DFT results

Q: What does DFT (PBEsol) give for C15 YCo2 (+1.6% biaxial (111) strain at constant perpendicular cell length)?
A: The mean distance to the nearest neighbour is 2.644 Å, the shortest distance from Co to its first shell of neighbours is 2.503 Å and the longest distance from Co to its first shell of neighbours is 2.530 Å.

Task: estimate the DFT (r2SCAN) result for RbUO3Cl in P21/m (+3% uniaxial strain along [100]).
Answer: mean transverse strain -0.717 %

Task: estimate the vdW-DF2 result for CsRb2RhO4 in I-4m2, No. 119.
Answer: magnetic moment 0.2 μB/atom

Q: What does SevenNet-l3i5 (machine-learned potential) give for Hf2Pt6B in Fm-3m, No. 225 (remark: without LO-TO splitting)?
A: The highest zone-center phonon is 308 cm-1.

Q: What does HSE06+D3(BJ) give for In3Se4 in R-3m, No. 166 (pressurized to 2 GPa)?
A: The volume is 23 Å³/atom.

Task: estimate the mBEEF result for Ir2CuAl in P4/mmm, No. 123.
Answer: calculated band gap 0.0 eV

Task: estimate the PET-OMat-S (machine-learned potential) result for Sr2AgAl in P21/m, No. 11 (remark: doubtful: it relaxed to a cell whose proportions differ from the given one's by over 8%).
Answer: lowest optical phonon at the zone centre (negative if imaginary) 51.74 cm⁻¹

Task: estimate the Stillinger-Weber (force field) result for Cd3Zn2Se4Te in Imm2, No. 44.
Answer: lowest optical phonon at the zone centre (negative if imaginary) 58.73 cm⁻¹

Q: What does rev-vdW-DF2 give for HI3 in P21/m (remark: doubtful)?
A: The hole mass (harmonic mean over directions) is 1.132 m_e.

Q: What does DFT (r2SCAN) give for Ca2MgAu2 in Immm, No. 71 (remark: without LO-TO splitting)?
A: The highest zone-center phonon is 248 cm-1.

Q: What does hybrid DFT (HSE06) give for Cu4In2Al2S6TeSe in P1, No. 1 (pressurized to 1 GPa)?
A: The volume is 21 Å³/atom.

Task: estimate the hybrid DFT (HSE06) result for Ni5Al3 in P3m1, No. 156 (remark: doubtful).
Answer: formation energy -0.2 eV/atom